Computed values

| crystal | space group | system | functional | remark | result |
|---|---|---|---|---|---|
| 3C-SiC | - | boron–boron defect pair (BC–BSi), most stable geometry for each charge state | DFT-HSE06 | a charge isn't stable at this strain; not checked against measurements | (+1/0) transition level above the valence band maximum under +2% biaxial (001) in-plane strain, for the lowest-energy orientation -0.072 eV |
| diamond cubic Si | Fd-3m | interstitial technetium (Tc(i)), most stable geometry for each charge state | DFT-HSE06 | a charge isn't stable at this strain | (0/-1) transition level above the valence band maximum under +2% biaxial (001) in-plane strain, for the lowest-energy orientation 0.827 eV |